We ran PBE on ScAl3N4 (Pm-3m) (remark: doubtful: it includes the strain energy of another functional's geometry) and found that its energy of mixing from ScN and AlN in the Fm-3m structure is 151.4 meV/atom.